When Y6ScGaN8 in P2/m is calculated with r2SCAN, the hole effective mass (harmonic mean over directions) is 0.421 m₀ and the 50th-percentile optical transition energy is 5.041 eV.

When C5FeO5 in C2/c (+2% biaxial strain in the (001) plane, other dimensions held) is calculated with LDA (remark: doubtful), the hole effective mass (harmonic mean over directions) is 7.518 m₀.

We ran rVV10 on orthorhombic CH₄N₂Se in P2₁2₁2 (remark: doubtful) and found that its hole effective mass (harmonic mean over directions) is 1.208 m₀.

When orthorhombic lead(II) carbonate in Pmmn (under 8 GPa pressure) is calculated with r2SCAN+rVV10 (remark: doubtful), the hole effective mass (harmonic mean over directions) is 2.413 m₀.

We ran PBEsol on orthorhombic Ag₂SiSeTe₂ in Cmc2₁ (biaxially strained by -0.8% in the (100) plane) and found that its hole effective mass (harmonic mean over directions) is 0.491 m₀, its total energy per atom referenced to zero strain is 0.770 meV atom⁻¹ and its mean in-plane stress σ_∥ (positive = tensile) is -0.544 GPa.

We ran PBEsol on trigonal Be₃Mg₃Se₅Te in P3m1 and found that its hole effective mass (harmonic mean over directions) is 0.403 m₀, its Hill shear modulus is 21.96 GPa, its VRH-averaged elastic modulus E is 58.32 GPa, its C11 is 89.70 GPa and its C12 is 36.62 GPa.

We ran rVV10 on monoclinic C₂₄H₁₄N₂O₂S₂ in P2₁/c (remark: doubtful) and found that its hole effective mass (harmonic mean over directions) is 2.821 m₀.

When monoclinic C₇H₄BrNSe in P2₁ is calculated with LDA, the hole effective mass (harmonic mean over directions) is 5.356 m₀.